{"formula": "bare Cu(111)", "case": "reaction [C4H10O3P]* + MoCl5 → Cl* + [C4H10O3P]MoCl4* at a full inhibitor layer of butylphosphonic acid (bound by BuPO3H2 → PC4H10O3* + ½ H2; 5.4 per nm²), less one molecule per cell,, 1.48 nm² cell", "xc": "optB88-vdW//r²SCAN+rVV10", "remark": "not checked against measurements; the reference layer relaxed to a lower form; the top may be a constrained point on the way into the layer", "transition-state energy (relative to the separated reactants) [eV]": 0.07}
{"formula": "clean TiN(100)", "case": "reaction MoO2Br2 → MoO2Br* + Br* at a full inhibitor layer of bis(dimethylamino)dimethylsilane (bound by SiMe2(NMe2)2 → SiC4H12N* + C2H6N*; 1.1 per nm²), simulation cell cross-section 1.78 nm²", "xc": "optB88-vdW//r²SCAN+rVV10", "remark": "not checked against measurements; from a constrained structure, not a true saddle", "transition-state energy (relative to the separated reactants) [eV]": -3.28, "activation barrier (from the adsorbed state) [eV]": 0.37, "shift of the transition-state energy by the inhibitor (inhibited less uninhibited surface, each at its best site) [eV]": 0.42}
{"formula": "bare W(110)", "case": "reaction Mo(CO)6 → Mo(CO)5* + CO* at a full inhibitor layer of hexanethiol (bound by HexSH → C6H13S* + ½ H2; 6.1 per nm²), less one molecule per cell,, 1.48 nm² cell", "xc": "optB88-vdW//r²SCAN+rVV10", "remark": "not checked against measurements; a lower path may exist; the reference layer relaxed to a lower form; the top may be a constrained point on the way into the layer", "transition-state energy (relative to the separated reactants) [eV]": 2.80, "shift of the transition-state energy by the inhibitor (inhibited less uninhibited surface, each at its best site) [eV]": 7.30}
{"formula": "GeO₂ (amorphous)", "case": "reaction Ge-O + H2 → Ge-H + H-O of one molecule with one Ge-O bond, representative scissile bond of 1.75 Å, attacked Ge center 4-fold coordinated by O, departing O 2-fold by Ge with a bond angle of 132°", "xc": "r²SCAN on r²SCAN+rVV10 geometries", "remark": "barely checked against measurements; a learned potential made the glass; probably about 0.2 eV too low, to judge by coupled cluster on molecules; reducing the cations instead may be far more favourable", "transition-state energy (relative to the free gas and the empty glass) [eV]": 2.04, "activation barrier (from the molecule's lowest state beside the bond) [eV]": 2.04}
{"formula": "amorphous SiO₂ with 4.1 OH/nm²", "case": "reaction O-H* + Ru(cymene)(chd) → O-Ru(chd)(cymene·H)* (Ru(cymene)(chd) = (1,3-cyclohexadiene)(p-cymene)ruthenium) at a full inhibitor layer of (dimethylamino)trimethylsilane (bound by SiMe3(NMe2) + H* → SiC3H9* + C2H7N; 2.8 per nm²), less one molecule per cell,, simulation cell cross-section 1.45 nm²", "xc": "ωB97M-V//r²SCAN+rVV10", "remark": "not checked against measurements; one patch of a glass that a learned potential made; the slab has a lower form", "transition-state energy (relative to the separated reactants) [eV]": 1.69, "activation barrier (from the adsorbed state) [eV]": 2.75, "shift of the transition-state energy by the inhibitor (inhibited less uninhibited surface, each at its best site) [eV]": 1.16, "reaction energy (from the separated reactants to the adsorbed products) [eV]": 0.24}
{"formula": "amorphous Al₂O₃ with 7.2 OH/nm²", "case": "reaction O-[C3H9Si]* + AlMe2(OiPr) → O-AlMe(OiPr)* + [C3H9Si]Me (AlMe2(OiPr) = isopropoxodimethylaluminium) at a full inhibitor layer of (dimethylamino)trimethylsilane (bound by SiMe3(NMe2) + H* → SiC3H9* + C2H7N; 2.7 per nm²), less one molecule per cell,, simulation cell cross-section 1.11 nm²", "xc": "optB88-vdW//r²SCAN+rVV10", "remark": "not checked against measurements; a higher saddle may lie on the way; one patch of a glass that a learned potential made; the slab has a lower form", "transition-state energy (relative to the separated reactants) [eV]": -0.51, "activation barrier (from the adsorbed state) [eV]": 2.02}
{"formula": "bare Ru(0001) surface", "case": "reaction HfCl4 → HfCl3* + Cl* at a full inhibitor layer of iodoethane (bound by EtI → C2H4* + I* + ½ H2; 2.5 per nm²), less one molecule per cell,, simulation cell cross-section 1.57 nm²", "xc": "optB88-vdW//r²SCAN+rVV10", "remark": "not checked against measurements; from a constrained structure, not a true saddle", "transition-state energy (relative to the separated reactants) [eV]": -1.85, "activation barrier (from the adsorbed state) [eV]": 0.46, "shift of the transition-state energy by the inhibitor (inhibited less uninhibited surface, each at its best site) [eV]": 0.40}
{"formula": "amorphous HfO₂ with 6.7 OH/nm²", "case": "reaction MoCl5 → MoCl4* + Cl* at a full inhibitor layer of butylphosphonic acid (bound by BuPO3H2 + OH* → PC4H10O3* + H2O; 3.3 per nm²), simulation cell cross-section 1.19 nm²", "xc": "HSE06-D3(BJ)//r²SCAN+rVV10", "remark": "not checked against measurements; an unconfirmed saddle; one patch of a glass that a learned potential made", "transition-state energy (relative to the separated reactants) [eV]": 0.30, "activation barrier (from the adsorbed state) [eV]": 1.00, "shift of the transition-state energy by the inhibitor (inhibited less uninhibited surface, each at its best site) [eV]": 3.19}
{"formula": "amorphous TiO₂ with 4.1 OH/nm²", "case": "reaction [C2H5O]* + MoCl5 → Cl* + [C2H5O]MoCl4 at a full inhibitor layer of ethanol (bound by EtOH + OH* → C2H5O* + H2O; 4.1 per nm²), less one molecule per cell,, simulation cell cross-section 1.46 nm²", "xc": "r²SCAN+rVV10", "remark": "not checked against measurements; from a constrained structure, not a true saddle; one patch of a glass that a learned potential made; the products lie above the transition state", "transition-state energy (relative to the separated reactants) [eV]": -1.06}
{"formula": "monoclinic ZrO₂(1̄11), hydroxylated (4.5 bridging OH per nm²)", "case": "reaction O-H* + MoO2Cl2 → O-MoO2Cl* + HCl at a full inhibitor layer of butanal (bound by butanal + H* → C4H9O*; 3.0 per nm²), simulation cell cross-section 1.33 nm²", "xc": "rev-vdW-DF2//r²SCAN+rVV10", "remark": "not checked against measurements; a lower path may exist; from a constrained structure, not a true saddle; the top may be a constrained point on the way into the layer", "transition-state energy (relative to the separated reactants) [eV]": -0.19, "shift of the transition-state energy by the inhibitor (inhibited less uninhibited surface, each at its best site) [eV]": 1.53}
{"formula": "Cu2O(100) with 5.6 bridging OH per nm² (a model of copper's native oxide)", "case": "reaction [C4H9S]* + Ru(tmm)(CO)3 → [C4H9S]Ru(tmm)(CO)2* + CO (Ru(tmm)(CO)3 = tricarbonyl(trimethylenemethane)ruthenium) at a full inhibitor layer of butanethiol (bound by BuSH + OH* → C4H9S* + H2O; 5.6 per nm²), less one molecule per cell,, 1.43 nm² cell", "xc": "rev-vdW-DF2//r²SCAN+rVV10", "remark": "not checked against measurements; from a constrained structure, not a true saddle", "transition-state energy (relative to the separated reactants) [eV]": 3.89, "activation barrier (from the adsorbed state) [eV]": 4.37}
{"formula": "bare Mo(110) surface", "case": "reaction InMe3 → InMe2* + Me* (InMe3 = trimethylindium) at a full inhibitor layer of (dimethylamino)trimethylsilane (bound by SiMe3(NMe2) → SiC5H14N* + ½ H2; 2.0 per nm²), simulation cell cross-section 1.54 nm²", "xc": "optB88-vdW//r²SCAN+rVV10", "remark": "not checked against measurements; the inhibitors move aside, over an unknown barrier; the top may be a constrained point on the way into the layer", "transition-state energy (relative to the separated reactants) [eV]": 0.35}